Relaxed structures from a DFT study of interstitial Cu at the As core of the perfect 60° dislocation in GaAs (F-43m)

They can include metastable forms and reference structures, such as a clean host or a free molecule. Learned potentials proposed many of the starting structures, and made any amorphous part.

The defect in the dipole's cell (As288CuGa288, charge +1), relaxed in r2SCAN:
577
Lattice="18.9511 -19.7375 -0.8986 22.6495 19.7375 0.508 0 0 16.0337" pbc="T T T"
As 24.826 -0.433 -0.228
As 23.018 -3.708 0.011
Ga 18.342 -2.879 -0.005
Ga 25.324 -2.869 0.015
Ga 23.183 -6.171 0.141
As 16.103 -3.751 0.078
As 20.643 -16.858 0.211
Ga 23.02 -16.02 0.211
As 23.188 -13.555 0.238
As 25.607 -10.273 0.233
Ga 20.929 -9.451 0.223
As 20.876 -6.99 0.162
As 27.959 -6.92 0.208
Ga 16.271 -6.196 0.221
As 30.338 -3.435 0.189
Ga 16.123 -16.036 0.269
As 16.277 -13.582 0.327
Ga 25.55 -12.762 0.256
Ga 18.58 -12.739 0.267
As 18.625 -10.284 0.267
Ga 27.953 -9.438 0.273
Ga 30.301 -5.991 0.273
Ga 14.071 -9.485 0.384
As 14.015 -7.061 0.387
Ga 11.649 -3.039 0.438
As 11.787 -10.29 0.511
Ga 32.877 -2.738 0.495
Ga 9.474 -6.376 0.624
As 11.169 -0.636 0.559
As 7.161 -7.05 0.725
As 9.467 -3.986 0.749
As 40.424 -0.436 0.665
As 33.502 -0.317 0.739
Ga 35.912 0.446 0.694
As 36.462 2.868 0.839
Ga 5.168 -2.855 0.88
Ga 32.14 3.97 1.008
Ga 34.446 7.041 0.961
As 5.714 -0.434 1.079
Ga 1.192 0.445 1.05
Ga 8.133 0.379 1.142
As 8.826 2.77 1.148
As 29.904 3.111 1.144
As 32.133 6.358 1.061
Ga 27.565 7.075 1.241
Ga 29.815 10.278 1.164
Ga 11.367 3.475 1.291
As 11.317 6.015 1.259
Ga 13.657 6.932 1.333
As 13.659 9.45 1.278
As 27.523 9.495 1.258
Ga 25.33 13.589 1.341
Ga 25.449 3.743 1.413
As 18.41 6.157 1.411
As 25.316 6.188 1.354
Ga 20.717 6.985 1.405
As 20.671 9.446 1.378
Ga 16.005 10.275 1.351
Ga 22.976 10.282 1.352
As 23.027 12.739 1.381
As 16.064 12.762 1.356
Ga 18.425 13.558 1.398
As 25.502 16.043 1.42
As 16.261 2.844 1.47
As 23.214 2.861 1.506
Ga 18.567 3.693 1.496
As 18.62 16.022 1.459
Ga 20.994 16.865 1.467
As 14.455 -0.536 1.58
As 21.366 -0.439 1.749
Ga 16.695 0.401 1.664
Ga 23.623 0.423 1.732
As 28.276 -0.358 1.773
As 19.522 -3.715 2.022
Ga 21.799 -2.88 1.984
As 26.606 -3.656 2.063
Ga 14.937 -2.946 2.068
Ga 28.951 -2.77 2.121
Ga 30.27 0.905 2.066
Ga 19.535 -16.02 2.224
Ga 22.038 -12.731 2.243
As 22.094 -10.266 2.229
Ga 24.423 -9.451 2.226
As 17.423 -7.012 2.226
As 24.39 -6.976 2.162
Ga 19.701 -6.171 2.158
Ga 26.717 -6.136 2.187
As 17.201 -16.884 2.259
As 19.71 -13.562 2.263
Ga 15.183 -12.731 2.345
As 29.118 -10.314 2.298
Ga 17.485 -9.46 2.275
As 31.476 -6.885 2.309
As 15.202 -10.296 2.373
Ga 12.875 -6.286 2.414
As 12.759 -3.872 2.409
Ga 10.639 -9.527 2.538
Ga 33.854 -6.12 2.455
As 34.014 -3.636 2.506
As 10.614 -7.127 2.599
Ga 36.45 -2.861 2.57
As 36.969 -0.431 2.687
Ga 39.35 0.422 2.678
Ga 6.069 -6.214 2.755
Ga 8.446 -3.104 2.8
Ga 32.571 0.731 2.786
As 6.148 -3.781 2.859
Ga 35.464 3.789 2.862
As 35.541 6.211 2.943
As 2.267 -0.413 3.047
As 33.173 3.086 2.981
As 9.024 -0.737 3.137
Ga 4.641 0.442 3.079
As 5.201 2.868 3.11
Ga 30.998 7.113 3.088
As 30.965 9.515 3.146
Ga 7.644 3.632 3.151
Ga 28.763 3.904 3.166
As 7.758 6.12 3.167
As 28.719 6.311 3.227
Ga 10.137 6.898 3.243
As 12.673 2.718 3.326
As 24.113 9.456 3.348
Ga 12.488 10.323 3.262
Ga 26.394 10.304 3.278
As 26.422 12.74 3.328
As 26.6 2.914 3.423
Ga 14.998 3.646 3.433
As 14.882 6.128 3.36
As 21.886 6.161 3.414
Ga 17.212 6.971 3.401
Ga 24.164 7.007 3.362
As 17.181 9.447 3.364
Ga 19.511 10.266 3.382
As 19.572 12.731 3.399
Ga 21.9 13.565 3.395
Ga 24.429 16.89 3.44
Ga 13.143 0.254 3.459
As 19.771 2.86 3.524
Ga 22.046 3.706 3.494
As 22.095 16.023 3.46
As 17.9 -0.443 3.718
Ga 20.164 0.414 3.712
Ga 27.046 0.498 3.724
As 24.826 -0.433 3.779
As 23.018 -3.708 4.019
Ga 18.342 -2.879 4.004
Ga 25.324 -2.869 4.022
Ga 23.183 -6.171 4.149
As 16.105 -3.753 4.094
As 20.643 -16.857 4.219
Ga 23.02 -16.021 4.218
As 23.188 -13.555 4.246
As 25.607 -10.272 4.242
Ga 20.929 -9.451 4.231
As 20.876 -6.99 4.17
As 27.959 -6.919 4.217
Ga 16.271 -6.197 4.231
As 30.337 -3.435 4.198
Ga 16.124 -16.037 4.276
As 16.278 -13.584 4.333
Ga 25.55 -12.761 4.265
Ga 18.58 -12.739 4.274
As 18.625 -10.283 4.274
Ga 27.953 -9.437 4.283
Ga 30.3 -5.99 4.282
Ga 14.072 -9.489 4.394
As 14.018 -7.067 4.399
Ga 11.645 -3.027 4.425
As 11.133 -0.652 4.403
As 11.787 -10.29 4.52
Ga 32.876 -2.738 4.503
Ga 9.473 -6.378 4.631
As 7.16 -7.053 4.734
As 40.424 -0.435 4.672
As 33.501 -0.317 4.747
Ga 35.911 0.446 4.702
As 9.471 -3.994 4.754
As 36.462 2.868 4.846
Ga 5.161 -2.856 4.889
Ga 32.14 3.969 5.017
Ga 34.446 7.041 4.969
As 5.696 -0.437 5.087
Ga 8.111 0.345 5.106
Ga 1.192 0.445 5.056
As 32.133 6.358 5.069
As 8.818 2.749 5.155
As 29.904 3.11 5.152
Ga 27.564 7.074 5.249
Ga 29.814 10.276 5.173
Ga 11.354 3.462 5.287
As 11.315 6.008 5.266
Ga 13.654 6.928 5.34
As 13.658 9.448 5.286
As 27.523 9.494 5.266
Ga 25.329 13.588 5.349
Ga 25.449 3.743 5.421
As 18.409 6.155 5.419
As 25.316 6.188 5.362
Ga 20.716 6.985 5.413
As 20.671 9.445 5.386
Ga 16.004 10.274 5.359
Ga 22.975 10.281 5.36
As 23.026 12.738 5.389
As 16.064 12.761 5.364
Ga 18.424 13.558 5.406
As 25.497 16.041 5.429
As 16.258 2.84 5.477
As 23.215 2.861 5.514
Ga 18.563 3.691 5.503
As 18.619 16.022 5.467
Ga 20.993 16.865 5.474
As 14.447 -0.54 5.561
Ga 16.679 0.393 5.674
Ga 23.626 0.423 5.739
As 21.369 -0.44 5.755
As 28.276 -0.358 5.781
As 19.524 -3.716 6.029
Ga 21.8 -2.88 5.993
As 26.606 -3.656 6.072
Ga 14.934 -2.93 6.078
Ga 28.95 -2.77 6.13
Ga 30.27 0.904 6.075
Ga 19.534 -16.019 6.231
As 22.093 -10.265 6.238
Ga 24.423 -9.451 6.235
As 17.425 -7.013 6.234
As 24.39 -6.975 6.171
Ga 19.703 -6.171 6.166
Ga 26.717 -6.136 6.196
As 17.199 -16.882 6.268
As 19.709 -13.561 6.272
Ga 22.037 -12.73 6.25
As 29.118 -10.316 6.306
Ga 17.486 -9.461 6.284
As 31.476 -6.886 6.317
Ga 15.185 -12.738 6.352
As 15.206 -10.305 6.379
Ga 12.872 -6.275 6.417
As 12.755 -3.86 6.401
Ga 10.64 -9.527 6.547
Ga 33.854 -6.121 6.463
As 34.014 -3.636 6.514
As 10.614 -7.127 6.607
Ga 36.45 -2.861 6.578
As 36.967 -0.431 6.695
Ga 39.347 0.423 6.684
Ga 6.071 -6.212 6.761
Ga 8.454 -3.101 6.798
Ga 32.571 0.73 6.795
As 6.154 -3.779 6.863
Ga 35.464 3.788 6.871
As 33.173 3.085 6.989
As 35.542 6.21 6.952
As 9.044 -0.734 7.11
As 2.26 -0.413 7.056
Ga 4.631 0.443 7.084
As 5.199 2.867 7.118
Ga 30.998 7.113 7.097
Ga 7.644 3.627 7.151
Ga 28.763 3.904 7.174
As 7.758 6.116 7.175
As 28.719 6.311 7.235
Ga 10.136 6.894 7.248
As 30.966 9.515 7.154
As 12.671 2.711 7.324
Ga 12.488 10.322 7.269
Ga 26.394 10.304 7.286
As 26.423 12.74 7.336
Ga 13.141 0.244 7.44
As 26.6 2.914 7.431
Ga 14.995 3.643 7.437
As 14.881 6.126 7.366
As 21.886 6.161 7.422
Ga 17.211 6.97 7.409
Ga 24.165 7.007 7.37
As 17.181 9.446 7.372
As 24.113 9.456 7.356
Ga 19.51 10.265 7.39
As 19.57 12.73 7.407
Ga 21.899 13.564 7.403
Ga 24.424 16.89 7.447
As 19.772 2.86 7.531
Ga 22.046 3.706 7.502
As 22.092 16.022 7.468
As 17.912 -0.445 7.716
Ga 20.171 0.415 7.718
Ga 27.046 0.498 7.733
As 24.826 -0.433 7.787
As 23.018 -3.708 8.028
Ga 18.344 -2.88 8.011
Ga 25.324 -2.869 8.031
As 16.107 -3.752 8.098
As 20.641 -16.857 8.227
Ga 23.018 -16.019 8.223
Ga 20.928 -9.451 8.24
As 20.876 -6.99 8.18
As 27.959 -6.92 8.225
Ga 16.273 -6.196 8.238
Ga 23.182 -6.171 8.159
As 30.337 -3.435 8.206
Ga 16.123 -16.036 8.286
As 16.277 -13.582 8.345
As 23.187 -13.554 8.254
Ga 25.55 -12.763 8.272
Ga 18.579 -12.739 8.284
As 18.624 -10.283 8.284
As 25.607 -10.273 8.25
Ga 27.953 -9.439 8.291
Ga 30.3 -5.991 8.29
Ga 14.075 -9.499 8.396
As 14.024 -7.08 8.391
Ga 11.646 -3.026 8.421
As 11.136 -0.65 8.402
As 11.787 -10.293 8.527
Ga 32.877 -2.738 8.512
Ga 9.473 -6.378 8.638
As 7.16 -7.053 8.74
As 40.418 -0.436 8.68
Ga 35.913 0.445 8.711
As 9.472 -3.992 8.756
As 33.502 -0.317 8.756
Ga 5.157 -2.859 8.888
As 36.462 2.868 8.856
Ga 32.14 3.968 9.025
Ga 34.446 7.039 8.977
As 5.692 -0.44 9.088
Ga 8.11 0.336 9.073
Ga 1.183 0.446 9.061
As 32.133 6.356 9.077
As 8.816 2.742 9.159
As 29.904 3.11 9.161
Ga 29.814 10.275 9.18
Ga 11.349 3.456 9.279
As 11.316 6.004 9.273
Ga 13.654 6.928 9.345
Ga 27.564 7.074 9.257
As 13.658 9.447 9.294
As 27.522 9.494 9.274
Ga 25.449 3.743 9.429
As 18.41 6.156 9.426
As 25.316 6.188 9.37
Ga 20.716 6.985 9.421
As 20.67 9.445 9.394
Ga 16.004 10.273 9.367
Ga 22.975 10.281 9.368
As 23.025 12.737 9.397
As 16.063 12.761 9.372
Ga 18.423 13.557 9.414
Ga 25.328 13.586 9.356
As 25.495 16.039 9.435
As 16.261 2.838 9.481
As 23.215 2.861 9.521
Ga 18.564 3.692 9.51
As 18.618 16.021 9.475
Ga 20.991 16.864 9.482
As 14.469 -0.539 9.552
Ga 16.699 0.39 9.669
Ga 23.625 0.423 9.748
As 21.369 -0.439 9.764
As 28.275 -0.358 9.79
As 19.523 -3.715 10.039
Ga 21.799 -2.88 10.002
As 26.606 -3.657 10.08
Ga 14.946 -2.929 10.086
Ga 28.95 -2.771 10.138
Ga 30.27 0.903 10.084
Ga 19.534 -16.02 10.24
As 22.093 -10.266 10.247
Ga 24.423 -9.452 10.243
As 17.423 -7.011 10.244
As 24.39 -6.976 10.179
Ga 19.702 -6.17 10.176
Ga 26.717 -6.136 10.204
As 17.2 -16.883 10.277
As 19.709 -13.562 10.281
Ga 22.037 -12.731 10.259
As 29.119 -10.319 10.314
Ga 17.484 -9.459 10.293
As 31.476 -6.887 10.326
Ga 15.183 -12.731 10.364
As 15.201 -10.296 10.393
Ga 12.884 -6.31 10.41
As 12.778 -3.903 10.371
Ga 33.854 -6.121 10.472
As 34.014 -3.637 10.523
Ga 10.639 -9.531 10.554
As 10.615 -7.132 10.611
Ga 36.45 -2.862 10.587
As 36.968 -0.431 10.705
Ga 39.35 0.422 10.696
Ga 6.067 -6.218 10.768
Ga 8.44 -3.117 10.792
Ga 32.571 0.731 10.804
As 6.141 -3.785 10.868
Ga 35.464 3.788 10.88
As 33.173 3.086 10.998
As 35.541 6.211 10.961
As 8.963 -0.73 11.123
As 2.251 -0.413 11.059
Ga 4.616 0.446 11.076
As 5.196 2.867 11.123
Ga 30.997 7.111 11.105
Ga 7.643 3.623 11.155
Ga 28.763 3.903 11.182
As 7.757 6.112 11.182
As 28.719 6.31 11.244
As 30.964 9.512 11.161
As 12.68 2.747 11.339
Ga 10.136 6.89 11.255
Ga 12.487 10.321 11.277
Ga 26.393 10.302 11.294
As 26.42 12.738 11.343
Ga 13.271 0.337 11.447
As 26.6 2.913 11.44
Ga 15.016 3.658 11.447
As 14.886 6.135 11.374
As 21.886 6.161 11.43
Ga 17.217 6.975 11.417
Ga 24.165 7.007 11.378
As 17.182 9.449 11.38
As 24.113 9.455 11.365
Ga 19.512 10.267 11.398
As 19.571 12.731 11.416
Ga 21.899 13.565 11.411
As 19.773 2.861 11.539
Ga 22.047 3.706 11.51
As 22.091 16.023 11.476
Ga 24.423 16.889 11.454
As 17.91 -0.443 11.726
Ga 20.171 0.416 11.728
Ga 27.046 0.498 11.742
As 24.826 -0.433 11.797
As 23.018 -3.708 12.037
Ga 18.345 -2.877 12.022
Ga 25.324 -2.869 12.04
As 16.106 -3.75 12.109
As 11.216 -0.762 12.065
As 20.642 -16.858 12.237
Ga 23.019 -16.021 12.233
Ga 20.928 -9.451 12.248
As 20.876 -6.99 12.188
As 27.959 -6.92 12.233
Ga 16.27 -6.195 12.248
Ga 23.183 -6.171 12.167
As 30.337 -3.435 12.215
Ga 16.123 -16.036 12.295
As 23.188 -13.556 12.263
Ga 25.55 -12.763 12.28
Ga 18.579 -12.74 12.292
As 18.624 -10.283 12.292
As 25.607 -10.274 12.258
Ga 27.953 -9.439 12.298
Ga 30.3 -5.991 12.299
As 16.277 -13.582 12.353
Ga 14.071 -9.484 12.414
As 14.014 -7.06 12.417
Ga 11.658 -3.134 12.387
As 11.787 -10.289 12.537
Ga 32.877 -2.738 12.52
Ga 9.47 -6.39 12.643
As 7.156 -7.057 12.748
As 40.424 -0.436 12.691
Ga 35.912 0.445 12.72
As 9.457 -4.002 12.755
As 33.502 -0.317 12.764
Ga 5.155 -2.862 12.897
As 36.462 2.868 12.864
Ga 32.14 3.97 13.034
Ga 34.446 7.041 12.987
As 5.662 -0.436 13.083
Ga 1.193 0.445 13.077
Ga 8.059 0.353 13.107
As 32.133 6.358 13.086
As 8.813 2.743 13.17
As 29.904 3.111 13.17
Ga 29.813 10.272 13.188
Ga 11.358 3.458 13.311
As 11.316 6.004 13.284
Ga 27.563 7.072 13.266
As 13.658 9.447 13.303
As 27.521 9.492 13.282
Ga 25.449 3.742 13.438
As 18.412 6.158 13.435
As 25.315 6.187 13.379
Ga 13.657 6.929 13.356
Ga 20.718 6.986 13.43
As 20.671 9.446 13.403
Ga 16.004 10.274 13.376
Ga 22.975 10.281 13.377
As 23.025 12.738 13.406
As 16.063 12.761 13.381
Ga 18.424 13.558 13.423
Ga 25.327 13.586 13.364
As 25.493 16.039 13.444
As 16.266 2.844 13.493
As 23.214 2.861 13.53
Ga 18.57 3.694 13.519
As 18.62 16.022 13.484
Ga 20.993 16.865 13.492
As 14.453 -0.522 13.589
Ga 16.699 0.398 13.681
As 21.368 -0.44 13.774
As 28.275 -0.358 13.798
Ga 23.625 0.422 13.758
As 19.523 -3.715 14.048
Ga 21.8 -2.88 14.011
As 26.606 -3.657 14.089
Ga 14.937 -2.926 14.09
Ga 28.95 -2.77 14.147
Ga 30.27 0.905 14.092
Ga 19.535 -16.02 14.249
As 24.39 -6.976 14.187
Ga 19.702 -6.171 14.184
Ga 26.717 -6.136 14.212
As 17.201 -16.883 14.286
As 19.709 -13.562 14.289
Ga 22.038 -12.731 14.268
As 22.093 -10.266 14.255
As 29.119 -10.316 14.322
Ga 17.485 -9.46 14.301
Ga 24.423 -9.452 14.251
As 17.424 -7.012 14.252
As 31.476 -6.886 14.334
Cu 11.079 -0.462 14.312
Ga 15.183 -12.733 14.371
As 15.203 -10.298 14.4
Ga 12.87 -6.266 14.439
As 12.749 -3.841 14.423
Ga 33.854 -6.121 14.481
As 34.014 -3.636 14.531
Ga 10.641 -9.524 14.564
As 10.614 -7.122 14.624
Ga 36.45 -2.861 14.595
As 36.969 -0.431 14.713
Ga 39.35 0.422 14.704
Ga 6.066 -6.222 14.777
Ga 8.443 -3.142 14.81
Ga 32.571 0.731 14.812
As 6.139 -3.788 14.877
Ga 35.464 3.788 14.888
As 33.173 3.086 15.007
As 35.541 6.211 14.969
As 8.894 -0.743 15.146
As 2.267 -0.413 15.075
Ga 4.641 0.444 15.109
As 5.199 2.869 15.135
Ga 30.998 7.114 15.114
Ga 7.641 3.627 15.166
Ga 28.763 3.905 15.191
As 7.758 6.116 15.191
As 30.966 9.517 15.171
As 28.72 6.312 15.253
Ga 10.136 6.895 15.265
Ga 12.488 10.322 15.286
Ga 26.392 10.301 15.303
As 12.686 2.734 15.362
As 26.6 2.914 15.448
As 14.887 6.137 15.385
As 21.886 6.161 15.439
Ga 17.217 6.976 15.426
Ga 24.164 7.006 15.387
As 17.183 9.45 15.389
As 24.112 9.455 15.373
Ga 19.513 10.267 15.407
As 19.572 12.732 15.424
As 26.419 12.737 15.352
Ga 21.901 13.565 15.42
Ga 13.231 0.295 15.526
As 19.772 2.86 15.549
Ga 15.014 3.659 15.456
Ga 22.047 3.706 15.52
As 22.095 16.023 15.486
Ga 24.428 16.891 15.466
As 17.902 -0.443 15.739
Ga 20.166 0.414 15.737
Ga 27.046 0.498 15.75
